rev-vdW-DF2 predicts that the reaction Ru(PhEt)* → Ru(cyclo[C(CH2CH2)CHCHCHCHCH])* + H* on Ru(10-15) precovered with 13.3 O per nm² (1.35 nm² cell, PhEt: ethylbenzene) (remark: this method missed its lab check on clean surfaces' barriers; the surface itself rearranges; the search may have missed a lower arrangement of the layer; it binds differently on the clean surface) has a coverage-induced shift of the transition-state energy from its clean-surface value, both relative to the gas phase of 3.41 eV.